DFT results

wurtzite gallium mononitride (#186), V_N-Sn_Ga pair, in the q = 0 charge state by r2SCAN (remark: such values missed their lab check, which had only other elements) -> Ga 2p XPS binding energy shift from the pristine host (initial-state approximation, one atom 2.2 Å away from the defect center) 0.38 eV, initial-state Ga 2p core-level binding-energy shift relative to the perfect crystal, averaged over 2 atoms 2.4 Å from the defect center 0.11 eV, Ga 2p XPS binding energy shift from the pristine host (initial-state approximation, one atom 3.1 Å away from the defect center) 0.06 eV, initial-state Ga 2p core-level binding-energy shift relative to the perfect crystal, averaged over 2 atoms 3.4 Å from the defect center 0.04 eV, Ga 2p XPS binding energy shift from the pristine host (initial-state approximation, one atom 3.9 Å away from the defect center) 0.05 eV, Ga 2p XPS binding energy shift from the pristine host (initial-state approximation, one atom 4.1 Å away from the defect center) 0.13 eV